First-principles data

Compound  Case  Functional  Remark  Result
SiH₂I₂* → SiH₂I* + I* on Ni/Si-terminated NiSi(111) with 2.6 preadsorbed PF₃ per nm²  lateral cell area: 1.16 nm²  RPBE//rev-vdW-DF2  the layer rearranges into a higher form than its reference, and a lower one may exist  reverse activation barrier from the separately adsorbed products 1.72 eV
Mo(N(CH₃)₂)4* → Mo(N(CH₃)₂)3* + N(CH₃)₂* step on C-covered Mo(321) (7.2 C atoms per nm²)  lateral cell area: 1.67 nm²  optB88-vdW//rev-vdW-DF2  the same calculation in rev-vdW-DF2 missed its lab check on clean surfaces' barriers; the surface itself rearranges  reverse activation barrier from the separately adsorbed products 2.89 eV; energy of the transition state relative to the gas-phase reactant -4.52 eV
H loss from adsorbed SiH₂I₂ to give SiHI₂* and H* on the Co/Si termination of CoSi(100) after preadsorption of 8.5 Cl atoms nm⁻²  lateral cell area: 1.17 nm²  r2SCAN+rVV10//rev-vdW-DF2  the same calculation in rev-vdW-DF2 missed its lab check on clean surfaces' barriers; the surface itself rearranges; the layer rearranges into a higher form than its reference, and a lower one may exist; the slab's lower magnetic state isn't used  reverse activation barrier from the separately adsorbed products 0.50 eV
the reaction Si3H8* → SiH3SiH2* + SiH3* on Si-terminated TaSi2(10-12) precovered with 3.9 N(CH3)2 per nm²  1.53 nm² cell  RPBE//rev-vdW-DF2  the surface itself rearranges; an adsorbed state may be short-lived; the layer rearranges into a higher form than its reference, and a lower one may exist; only an estimate, as no saddle converged  reverse activation barrier from the separately adsorbed products 2.19 eV
the reaction SiH4* → SiH3* + H* on Si-terminated Mo3Si(110) precovered with 17.7 F per nm²  1.35 nm² cell  r2SCAN+rVV10//rev-vdW-DF2  the same calculation in rev-vdW-DF2 missed its lab check on clean surfaces' barriers; the surface itself rearranges; the layer rearranges into a higher form than its reference, and a lower one may exist; the barrier may be too high, as the path starts above the reactants' lowest state  reverse activation barrier from the separately adsorbed products 0.59 eV
splitting of surface-bound CH₃CH₂OH into surface-bound CH₃CHOH and H on the iridium (111) surface already carrying 1.9 cyclopentadienyl ligands per square nanometer  lateral cell area: 1.61 nm²  RPBE//rev-vdW-DF2  the layer has a lower arrangement that the search missed  reverse activation barrier from the separately adsorbed products 0.66 eV
the reaction IrCl(CO)* → IrCl* + CO* on Si-terminated IrSi(011) (axes b < a < c) precovered with 2.5 Cl per nm²  1.57 nm² cell  r2SCAN+rVV10//rev-vdW-DF2  the same calculation in rev-vdW-DF2 missed its lab check on clean surfaces' barriers  reverse activation barrier from the separately adsorbed products 0.57 eV; energy of the transition state less that on the clean surface, both relative to the gas 0.13 eV
splitting of surface-bound HI into hydrogen and iodine adatoms on the (0001) face of ruthenium already carrying 2.9 CH₂CHCH₂ per square nanometer  lateral cell area: 1.02 nm²  RPBE//rev-vdW-DF2  -  reverse activation barrier from the separately adsorbed products 2.27 eV